DFT results

DFT (r2SCAN) gives the titanium–nitrogen complex (TiSi–NC) in 4H-CSi (4H polytype, +1 charge state, C site with 4 Si neighbors at 1.88–1.90 Å and Si site with 4 C neighbors at 1.88–1.89 Å) (remark: such values missed their lab check) a defect-induced change in the 2p binding energy of one silicon atom 2.3 Å from the center of the defect (initial-state model, relative to the perfect crystal) of 0.99 eV, a ΔE_B(Si 2p) relative to the perfect crystal (initial state, mean of 2 atoms 2.4 Å from the defect centre) of 0.98 eV, a defect-induced change in the 1s binding energy of one carbon atom 2.5 Å from the center of the defect (initial-state model, relative to the perfect crystal) of 0.22 eV, a ΔE_B(C 1s) relative to the perfect crystal (initial state, mean of 2 atoms 2.6 Å from the defect centre) of 0.20 eV, a defect-induced change in the 1s binding energy of one carbon atom 2.9 Å from the center of the defect (initial-state model, relative to the perfect crystal) of 0.74 eV and a ΔE_B(C 1s) relative to the perfect crystal (initial state, mean of 4 atoms 3.2 Å from the defect centre) of 0.55 eV.